Simulation summary

1. monoclinic ZrPtSi2 (P21/m), neutral Pt monovacancy, 32-atom supercell, referenced to the pure elements: HSE06 (remark: doubtful: it includes the strain energy of another functional's geometry) E_form 3.63 eV
2. tetragonal Ca3La5 (P4/mmm), neutral Ca monovacancy (next to 12 Ca), La-rich limit, 32-atom supercell: PBEsol E_form 1.18 eV
3. monoclinic Sc3Ni7P4 (C2/m), neutral Sc monovacancy (16-fold site), 28-atom supercell, referenced to the pure elements: LDA (remark: doubtful: it includes the strain energy of another functional's geometry) E_form 4.45 eV
4. Ti4BTe2 (I4/m), neutral Ti-on-Te antisite, 28-atom cell, from the pure elements: PET-OMAD-S (machine-learned potential) E_form 2.70 eV
5. monoclinic Sr2Au3Ag (Cm), neutral Ag monovacancy, 24-atom supercell, referenced to the pure elements: HSE06 (remark: doubtful: it includes the strain energy of another functional's geometry) E_form 0.52 eV
6. orthorhombic CaAgBi (Cmc21), neutral Cu interstitial defect, 24-atom supercell, referenced to the pure elements: HSE06 (remark: doubtful: it includes the strain energy of another functional's geometry) E_form 1.34 eV
7. tetragonal NbW2Mo5 (I4/mmm), neutral W on the Nb site, 32-atom supercell, referenced to the pure elements: PET-OMAD-S (machine-learned potential) E_form 0.32 eV
8. triclinic HfTi2O6 (P1), neutral O monovacancy (site 3 of 6), 36-atom supercell, referenced to the pure elements: SevenNet-0 (machine-learned potential) E_form 4.17 eV
9. Rb4AuBr3 (Cmmm), neutral Br vacancy (site 2 of 2), 32-atom cell, from the pure elements: r2SCAN E_form 4.37 eV
10. monoclinic GeSH2 (Cm), neutral H monovacancy (site 1 of 2), 36-atom supercell, referenced to the pure elements: r2SCAN+rVV10 E_form 1.23 eV
11. InGa3N2As2 (Cmm2), neutral Ga vacancy (site 2 of 2), 32-atom cell, from the pure elements: PBEsol E_form 0.25 eV
12. trigonal Cs2ScCoBr6 (P-3m1), neutral Br monovacancy, 30-atom supercell, referenced to the pure elements: PBEsol E_form 3.18 eV